Simulation summary

crystal  case  functional  remark  result
gaseous Zn(iBu)⁻  singlet, anion of: isobutylzinc  ωB97X-D3(BJ)  -  distance between the central Zn atom and a coordinating C atom 2.187 Å
W(CO)6 adsorbed on Ir(111), with a quarter layer of O in fcc hollows (2×2)  coverage 0.98 per nm², intact  r2SCAN+rVV10  not checked against measurements; at best metastable, as a reacted form is lower in r2SCAN+rVV10  binding energy to the surface (negative if bound) -0.86 eV
clean Mo(110) surface versus an a-SiO₂ surface with 4.1 OH groups per nm²  initial uptake of bis(tert-butylimido)bis(dimethylamido)molybdenum after the inhibitor pyridine (100 Pa; a full layer wherever it stays), precursor at 10 Pa  transition-state theory on r2SCAN+rVV10 (no better than guessing on published processes)  this method missed its lab check on sticking probabilities; first steps on ideal surfaces, not a film's selectivity; one patch of a glass that a learned potential made; the slab has a lower form; this approach missed its lab check on selectivity; uptake on Mo(110) may be too low; uptake on SiO2 may be too high  log10 uptake rate on Mo(110) minus log10 uptake rate on SiO₂ at 150 °C -55.7; log10 uptake rate on Mo(110) minus log10 uptake rate on SiO₂ at 250 °C -47.2; log10 uptake rate on Mo(110) minus log10 uptake rate on SiO₂ at 350 °C -41.4
gaseous TaCl2(OEt)  name: dichloro(ethoxo)tantalum  ωB97X-D3(BJ)  -  zero-point energy 1.986 eV
amorphous phase of InGaZnO₄ (270 K/ps quench)  O atom (bonded to 2 In, 1 Ga and 1 Zn; 3.37 Å from the defect) at interstitial H (charge -1; as a hydroxyl; nearest metals Zn at 2.3 Å, In at 2.5 Å, In at 2.6 Å, In at 2.7 Å and In at 2.9 Å)  HSE06 on r2SCAN geometries  such values missed their lab check; a learned potential made the glass; metals trap two of the electrons, and in HSE06 such forms are almost never as stable as charge +1  ¹⁷O quadrupole coupling constant (C_Q) 2.25 MHz
gas-phase ion-pair formation e⁻ + ZnH(OEt) → ZnH⁻ + OEt⁺ (rearranged) + e⁻  -  B2GP-PLYP-D3(BJ)//ωB97X-D3(BJ)  not checked against measurements  E_th (thermochemical, 0 K) 9.31 eV
gas-phase ion-pair formation e⁻ + GeMe(CF3) → GeMe⁺ + CF3⁻ + e⁻  -  B2GP-PLYP-D3(BJ)//ωB97X-D3(BJ)  not checked against measurements  E_th (thermochemical, 0 K) 8.06 eV
splitting of chemisorbed SiHF₂ into adsorbed SiHF and a fluorine adatom on Si-terminated WSi₂(112) with the tetragonal structure  -  optB88-vdW//rev-vdW-DF2  the same calculation in rev-vdW-DF2 missed its lab check; the surface itself rearranges; no saddle, as the path falls straight to the products  barrier along the proposed path, relative to the adsorbed reactant 0.37 eV
the gas-phase ligand exchange SiCl(CH3)3 + Si2H6 → SiH(CH3)3 + SiH3SiH2Cl  -  ωB97X-D3(BJ)  -  r(Si–Cl) of the reacting bond in the first reactant 2.08 Å; Mayer's bond order for the reacting silicon-chlorine bond in the first-listed reactant 1.09; q_Hirshfeld(Si) in the first reactant 0.39 e; second reactant's reacting Si–H bond length 1.49 Å; Mayer bond index for the Si-H bond that reacts in the second reactant 0.95; Si Hirshfeld charge (reaction site, second reactant) 0.2 e
bilayer of α-In2Se3 (fourfold side up) on α-In2Se3 (fourfold side down) in AbBcA AcBbA stacking  under a vertical pressure of 8 GPa, sites lettered from the bottom, anions in capitals  LDA  not checked against measurements; rough, as the gap is nearly or fully closed; a layer's own planes slip at some shifts, so it may keep its form only by symmetry; the stacking is a saddle in r2SCAN+rVV10 once the layers' own planes may shear  energy (enthalpy) relative to AbBcA BaCcB stacking 682.32 meV per unit cell; interlayer distance between facing atomic planes 3.079 Å
a single Ru adatom at an A step (with a square microfacet) of Ag(111)  -  r2SCAN+rVV10  the adatom is metastable, as it's lower once it enters or rearranges the surface  d_NN(Ag) at the step foot 2.68 Å; q_B at the foot of the step 0.09 e; magnitude of the Hirshfeld spin moment at the step's foot 2.31 Bohr magnetons
Si(100)-(2×1):H,NH₂ (one of each per dimer, NH₂ at the same end of every dimer in a row)  band of the rock of CH3 bonded to Si (the highest in wavenumber of 3 such; 3 modes per cell) at the reacting site after the step N-H* + SiMe3(NMe2) → N-SiMe3* + HNMe2, 1.2 nm² cell  PBEsol  the product may have lower forms  intensity-weighted mean harmonic frequency 818 cm⁻¹
a-In-Zn-O (cation ratio In:Zn = 1:3)  O atom (neighbours Zn at 1.95 Å (which has 4 O), Zn at 2.01 Å (4 O), Zn at 2.01 Å (3 O), In at 2.08 Å (5 O); 2.77 Å from the defect) at an O vacancy (charge 0; the missing O was bonded to 1 In and 3 Zn; nearest metals Zn at 1.6 Å, Zn at 1.8 Å, In at 1.9 Å, Zn at 3.1 Å and Zn at 3.2 Å), 1 eV broadening, energy scale calibrated to ZnO's measured peak  LAK with a full core hole on r2SCAN geometries  not checked against measurements; a learned potential made the glass; it may ionize in a larger cell  O K-edge XANES peak height (absolute cross section, peak 1 of 4) 0.86 Mb; absolute height of the 2nd of 4 peaks in the oxygen K-edge absorption spectrum 0.89 Mb; O K-edge XANES peak cross-section (peak 3 of 4) 0.42 Mb; σ_peak (O K-edge, peak 4 of 4) 0.51 Mb
V_O in a-Ga-Zn-O (Ga:Zn = 2:1)  mean over sites  HSE06 + transition-state theory with r2SCAN prefactors  a learned potential made the glass; not checked against measurements  log10 k_hop(100 °C) in s⁻¹, minimum-E_m vacancy jump, vacancy charge +2 2.4; log10 k_hop(250 °C) in s⁻¹, minimum-E_m vacancy jump, vacancy charge +2 5.5; log10 k_hop(400 °C) in s⁻¹, minimum-E_m vacancy jump, vacancy charge +2 7.3
(10-14) twinning boundary in the WC-type phase of WC  -  PBEsol  not checked against measurements  grain-boundary energy, γ_GB 3.285 J m⁻²
gas-phase dissociation AlH(NEtMe)⁺ → AlH⁺ + NEtMe  -  ωB97M-V//ωB97X-D3(BJ)  not checked against measurements  energy change on dissociation at 0 K 4.39 eV
bare TiN(100)  reaction WCl5 → WCl4* + Cl* at a full inhibitor layer of acetylacetone (enol) (bound by Hacac → C5H7O2* + ½ H2; 3.4 per nm²), 1.78 nm² cell, gas at 10 Pa  transition-state theory on rev-vdW-DF2//r2SCAN+rVV10  not checked against measurements; each molecule is taken to wait as the bound ion; the adsorbed precursor is ionized, so this holds only at about one per cell; with estimated vibrations  log10 of the rate constant from the adsorbed state in s⁻¹ at 400 °C -2.4
gas-phase dissociation Co(MeCp)H⁻ → CoH + MeCp⁻  -  ωB97M-V//ωB97X-D3(BJ)  not checked against measurements  energy change on dissociation at 0 K 2.54 eV
methylated a-SiO₂ (SiOCH model) with 2.8 Si-CH₃ and 1.4 OH per nm²  reaction O-H* + Ru(EtCp)(NC4H4) → O-Ru(NC4H4)* + EtCpH (Ru(EtCp)(NC4H4) = (ethylcyclopentadienyl)(pyrrolyl)ruthenium), 1.45 nm² cell, gas at 10 Pa  transition-state theory on HSE06-D3(BJ)//r2SCAN+rVV10  r2SCAN+rVV10 missed its lab check on sticking probabilities; a lower path may exist; one patch of a glass that a learned potential made; the slab may have a lower form; with estimated vibrations  log10 of the rate constant from the adsorbed state in s⁻¹ at 250 °C -13.0
the aqueous conversion of [Zn(NH3)2(OH)(H2O)2]⁺ (square pyramidal, singlet) to [Zn(NH3)2(OH)(H2O)]⁺ (tetrahedral, singlet)  balanced by liquid water  ωB97M-V/SMD//B3LYP-D4 with 12 explicit outer waters and a learned potential's vibrations  not checked against measurements; unsure by about 10 kJ/mol  standard Gibbs energy change at 25 °C 7.0 kJ mol⁻¹
gas-phase dissociative electron attachment e⁻ + GaBr3(NCMe) → GaBr3⁻ + MeCN  NCMe: acetonitrile  r2SCAN-D4//ωB97X-D3(BJ)  not checked against measurements  E_th (thermochemical, 0 K) -1.28 eV
a-In-Ga-O (cation ratio In:Ga = 1:5)  Ga atom (neighbours O at 1.88, 1.93, 1.93, 1.97 and 2.10 Å; nearest metal In at 3.11 Å; 7.08 Å from the defect) at an O vacancy holding one H (charge 0; as H on metal; the missing O was bonded to 3 Ga; nearest metals Ga at 1.8 Å, Ga at 1.8 Å, Ga at 2.4 Å, Ga at 3.4 Å and Ga at 3.5 Å)  HSE06 on r2SCAN geometries  not checked against measurements; a learned potential made the glass; this method's Ga and In couplings were 30 to 70% too small in two measured radicals; the isotropic part lacks core polarization; this form is never the stable one in HSE06  ⁶⁹Ga isotropic hyperfine coupling constant 27.4 MHz; ⁶⁹Ga hyperfine tensor principal component with the smallest absolute value 25.8 MHz; intermediate-magnitude principal value of the ⁶⁹Ga hyperfine tensor 26.0 MHz; largest-magnitude principal value of the ⁶⁹Ga hyperfine tensor 30.2 MHz
cyclo[CH(SiCl3)CHCHCHCH] adsorbed on Si-terminated C54-TiSi2(111)  -  detailed balance with unit sticking on optB88-vdW//rev-vdW-DF2  the same calculation in rev-vdW-DF2 missed its lab check on binding energies  log₁₀ of the desorption rate coefficient in s⁻¹ at 200 °C 9.9; log₁₀ of the desorption rate coefficient in s⁻¹ at 300 °C 11.5; log₁₀ of the desorption rate coefficient in s⁻¹ at 400 °C 12.5
the gas-phase reaction SiCl3(CH2CH2CH3) + Si(OH)3(Si(OH)3) → Si(OH)3(SiCl2(CH2CH2CH3)) + SiCl(OH)3  second reactant: a molecular model of an oxygen vacancy, which is an Si-Si bond; surface modeled: silica  CCSD(T)//ωB97X-D3(BJ)  not checked against measurements  ΔH_r(T = 298 K) -16.0 kJ mol⁻¹
Au_ad on free-standing ML 2H-WSe₂  -  HSE06  such sites, shapes and spins missed their lab check  height of the Au atom above the outermost atomic plane (q = 0) 2.37 Å; net atomic charge of Au from Bader analysis, charge state 0 -0.11 e; net spin magnetic moment (q = -1) 0.0 Bohr magnetons; distance from Au to the nearest Se atom, charge state q = -1 2.97 Å; height of the Au atom above the outermost atomic plane (q = -1) 2.33 Å; net atomic charge of Au from Bader analysis, charge state -1 -0.45 e
clean CoSi₂(111) with the surface stacking sequence Si/Co/Si  Cl atom (in BCl2; bonded to B) of reacted BCl3 (split into BCl2 (on Co and Si) and Cl (on Co and Si)), coverage 0.91 per nm²  r2SCAN ΔSCF on r2SCAN+rVV10 geometries  its lab check passed, but had no case like this; other products may be lower  chlorine 2p3/2 electron binding energy below the Fermi level after calibration against a single experimental peak 198.99 eV
Pca2_1 HfO₂ (100) slab in vacuum (6 cation layers)  polar axis c, with 2 × (O replaced by NH) on each face per 25 Å² cell  one-shot HSE06 on r2SCAN+rVV10 orbitals and geometries  this method missed its lab check; sensitive to the arrangement of H; the k-mesh can miss a band edge  ionization energy from the bulk VBM averaged over both surfaces 6.67 eV
bare Ru(0001)  reaction Ru(EtCp)2 → C14H17Ru* + H* (by C-H scission; Ru(EtCp)2 = bis(ethylcyclopentadienyl)ruthenium) at a full inhibitor layer of N,N-dimethylaniline (bound by PhNMe2 → C8H10N* + ½ H2; 1.9 per nm²), less one molecule per cell,, 1.57 nm² cell  r2SCAN+rVV10  not checked against measurements  reaction energy to the adsorbed products, relative to the separated reactants -1.97 eV
gas-phase ion-pair formation e⁻ + GaH2(SMe) → GaH2⁺ + SMe⁻ + e⁻  -  B2GP-PLYP-D3(BJ)//ωB97X-D3(BJ)  not checked against measurements  E_th (thermochemical, 0 K) 8.79 eV
dissociation of cyclo[C(CH₂CH₃)(SiCl₂)CHCHCHCH]* into cyclo[C(CH₂CH₃)(SiCl)CHCHCHCH]* and Cl* on the Ru/Si-terminated (110) slab of CsCl-type RuSi  -  harmonic transition-state theory on rev-vdW-DF2  this method missed its lab check on barriers  base-10 logarithm of the forward reaction rate constant in s⁻¹ at 200 °C 6.5; base-10 logarithm of the forward reaction rate constant in s⁻¹ at 300 °C 7.6; base-10 logarithm of the forward reaction rate constant in s⁻¹ at 400 °C 8.3; log10(k_rev/s⁻¹) at 300 °C, per site at unit coverages 9.5
gas-phase dissociative ionization e⁻ + Htriaz → triaz⁺ + H + 2 e⁻  parent molecule: 1,3-diisopropyltriazene, triaz: the neutral radical of the 1,3-diisopropyltriazenido ligand  B2GP-PLYP-D3(BJ)//ωB97X-D3(BJ)  this method's mean absolute error is over its lab check's limit  E_th (thermochemical, 0 K) 10.14 eV
otherwise clean GaN(11-20)  reaction H2O(g) + H* → OH* + H2(g) (exchange with a surface group; the molecule's H atom bonds to the surface group's H atom, and the rest of the molecule stays on the surface) at a surface Ga atom, 1.14 nm² cell  HSE06-D3(BJ)//r2SCAN+rVV10  not checked against measurements; the barrier may be largely the molecule's release from another site  ΔE‡ relative to the adsorbed reactants 1.90 eV; saddle-point energy relative to the reactant asymptote 0.22 eV; backward activation energy from the adsorbed product complex 0.83 eV